Simulation summary

NbO(110) [Pm-3m]/CuGaSe2(101) [I-42d] contact by r²SCAN+rVV10 with HSE06 band edges (remark: this method failed a lab check: a barrier's change between two metals on one substrate) -> φ_Bn 0.49 eV, φ_Bp 0.88 eV
MgO(100) [Fm-3m] covered by Co2Si(001) [Pnma] by r²SCAN+rVV10 (remark: this method failed a lab check: work of separation) -> separation work 0.83 J/m^2
a-P0.5Si0.5O1.37N0.59–GaN interface by r2SCAN (remark: a learned potential made the glass) -> ρ (insulator) 2.231 g/cm3, gate dielectric optical permittivity ε_opt 2.463
ScCo on Ge(110) by r2SCAN -> specific interface energy γ_i -0.43 J/m^2
OsO2–AlN(0001) interface by r²SCAN with HSE06 band edges (remark: this method failed its lab check) -> φ_Bn 3.96 eV, φ_Bp 1.65 eV
Au(111) on TiO2-ended SrTiO3(001) (cubic perovskite structure) by r²SCAN+rVV10 with HSE06 band edges -> φ_Bn 0.81 eV
Pb(001) on LaAlO3(11−20) (rhombohedral perovskite structure) by r²SCAN+rVV10 -> interface spacing 2.43 Å
CaAgP(0001) [P-62m] covered by Ca(111) [Fm-3m] by r²SCAN+rVV10 -> minimum distance across the interface d_min 2.82 Å, interface dipole 1.12 eV
a-SiO2/largely crystalline HfO2 stack with a dipole layer of 75% Gd/25% Th oxide by r²SCAN with HSE06's opening (remark: a learned potential made the glass; 4f levels left out) -> computed band gap of the slab 5.007 eV
TiSb2(110) [I4/mcm]/NdOCl(001) [P4/nmm] contact by r²SCAN+rVV10 with HSE06 band edges (remark: this method failed a lab check: a barrier's change between two metals on one substrate; 4f levels left out) -> φ_Bn 1.72 eV, φ_Bp 4.22 eV
YInO3(11-20) [P63cm] covered by CuAu3(110) [Pm-3m] by r²SCAN+rVV10 (remark: this method failed a lab check: work of separation) -> separation work 1.34 J/m^2
a-Al2O3 covered by AlNi by r2SCAN (remark: a learned potential made the glass; this method failed a lab check: effective work function on HfO₂) -> effective work function (EWF) 3.815 eV
a-Al0.8Ta0.2O1.7–Ga2AsP interface by dielectric-dependent PBE0 (remark: a learned potential made the glass; this method failed its lab check) -> computed dielectric film band gap (E_g) 7.096 eV
Rh–CdSe(0001) interface by r2SCAN -> specific interface energy γ_i 1.03 J/m^2
Immm CsS(101) on R3m GeTe(11-20) by r²SCAN+rVV10 -> separation work 0.42 J/m^2, minimum distance across the interface d_min 2.48 Å, interface dipole -3.52 eV
Hf(0001) deposited on litharge-structured SnO(001) by r²SCAN+rVV10 (remark: this method failed its lab check) -> ideal work of separation (W_sep) 1.59 J/m^2, work of adhesion (limited to the metal's work of cohesion) 1.59 J/m^2, wetting angle 105 degrees